Calculated properties

α-Al2O3(0001) surface with 15.3 nm⁻² bridging OH groups, one impact of a neutral 25 eV Ar atom, incident at 0° to the surface normal, trajectory 1.44 Å from H (height 0.8 Å above the top) and 0.95 Å from a top-level O, 0 K slab, depth zero at the host's highest atom and increasing inward by r2SCAN molecular dynamics (remark: the total energy wasn't well conserved; one trajectory, not a mean) -> PE gain (t = 1.2 fs) -0.03 eV, PE gain (t = 7.1 fs) 0.03 eV, PE gain (t = 13 fs) 0.85 eV, PE gain (t = 19 fs) 4.42 eV, PE gain (t = 22.8 fs) 7.35 eV, PE gain (t = 26.9 fs) 9.09 eV
Si(111) with one CH3 on each top-layer Si atom, one impact of a neutral 50 eV Ar atom, normally incident, aim offset 0.1 Å from the highest Si atom, line passing H (2.3 Å above the top) at 0.96 Å and H (2.3 Å above the top) at 0.99 Å, slab 0 K, depth origin at the host's highest atom, increasing downward, negative above by r2SCAN molecular dynamics (remark: one trajectory, not a mean) -> PE gain (t = 0.8 fs) -0.01 eV, PE gain (t = 5 fs) 0.25 eV, PE gain (t = 9.2 fs) 2.59 eV, PE gain (t = 13.7 fs) 11.21 eV, PE gain (t = 14.7 fs) 12.92 eV, PE gain (t = 19.7 fs) 19.21 eV
F-modified hydroxylated m-HfO2(-111) (2.3 terminal + 2.3 bridging OH/nm², 3.1 OH/nm² replaced by F), recoil ejection of HfF from the surface, collective outward surface-normal recoil of 20.18 eV on HfF with its co-shared ligands, 6 Hf-O and 1 F-Hf substrate bonds, Hf 2.01 Å below the highest atom, 1.31 nm² cell, 0 K, one trajectory by r2SCAN molecular dynamics (remark: may be off, as the trajectory didn't conserve energy well) -> PE gain (t = 135.95 fs) 12.96 eV, PE gain (t = 177.26 fs) 13.72 eV, PE gain (t = 242.12 fs) 15.10 eV, PE gain (t = 305.22 fs) 13.78 eV, PE gain (t = 385.5 fs) 14.26 eV
bare W(100) slab, one impact of a neutral 25 eV He atom, normal incidence, impact parameters 1.18 and 1.79 Å to two top-layer W atoms, slab at 0 K, depth measured from the topmost host atom, positive inward by r2SCAN molecular dynamics (remark: one trajectory, not a mean) -> PE gain (t = 12.5 fs) 9.78 eV, PE gain (t = 15.3 fs) 12.70 eV, PE gain (t = 30.4 fs) 20.17 eV, PE gain (t = 46.3 fs) 10.18 eV, PE gain (t = 87.4 fs) 17.09 eV, PE gain (t = 140.3 fs) 14.47 eV